| Crystal | System | Method | Remark | Barrier height measured from the adsorbed state [eV] |
|---|---|---|---|---|
| bare TiN(100) | reaction [C4H10O3P]* + Mo(CO)6 → [C4H10O3P]Mo(CO)5* + CO at a full inhibitor layer of butylphosphonic acid (bound by BuPO3H2 → PC4H10O3* + ½ H2; 5.6 per nm²), less one molecule per cell,, 1.78 nm² cell | rev-vdW-DF2//r2SCAN+rVV10 | not checked against measurements; from a constrained structure, not a true saddle; its electronic state is in doubt | 4.12 |
| a-HfO₂ (6.7 OH/nm²) | reaction O-H* + Hf(NEtMe)4 → O-Hf(NEtMe)3* + HNEtMe (Hf(NEtMe)4 = tetrakis(ethylmethylamido)hafnium) at a full inhibitor layer of ethanol (bound by EtOH + OH* → C2H5O* + H2O; 5.9 per nm²), less one molecule per cell,, 1.19 nm² surface unit cell | optB88-vdW//r2SCAN+rVV10 | not checked against measurements; crowded by its periodic images; one patch of a glass that a learned potential made | 2.43 |